Computed values

| Crystal | Space group | Method | Result |
|---|---|---|---|
| NaTlO2 | No. 160 | r²SCAN | density 7.785 g/cm³; avg. NN distance rNN 2.339 angstrom; lattice constant a 3.335 angstrom; lattice constant c 17.23 angstrom; average of the 6 shortest interatomic distances from the Na site 2.506 angstrom |
| Mg3PdGa2Al3 | No. 189 | r²SCAN | density 4.160 g/cm³; avg. NN distance rNN 2.648 angstrom |
| ordered Cu2Sn0.5Ge0.5S3 | No. 8 | r²SCAN | density 4.614 g/cm³; avg. NN distance rNN 2.282 angstrom; lattice constant a 6.545 angstrom; b 11.31 angstrom; lattice constant c 6.546 angstrom; cell angle beta (conventional cell) 108.6 deg |
| CsLiGeF6 | No. 149 | r²SCAN | density 3.608 g/cm³; avg. NN distance rNN 1.961 angstrom; lattice constant a 5.156 angstrom; lattice constant c 6.527 angstrom; average of the 6 shortest interatomic distances from the Cs site 2.963 angstrom |